Computed values

When MnS2 (pyrite, Pa-3) is measured, the ordered moment is 5 μB (for Mn). At the r²SCAN level, manganese disulfide in Pa3̄ shows a max. atomic spin moment m_s of 1.136 Bohr magnetons.

According to r2SCAN0, NdCsSe₂ in R3̄m has a max. atomic spin moment m_s of 3.028 Bohr magnetons.